{"compound": "Cd3BeS4", "space_group": "I-42m", "system": "Be vacancy", "method": "r²SCAN with HSE06 band edges", "remark": "further charges may be stable", "free-to-bound emission linewidth at 300 K (electron capture in charge state -1) [eV]": 0.35}
{"compound": "kesterite Ag2ZnGeS4", "space_group": "I-4", "system": "F on S's site, in the growth that favours it most", "method": "r²SCAN with HSE06 band edges", "defect formation energy E^f for a mid-gap Fermi level [eV]": 1.05}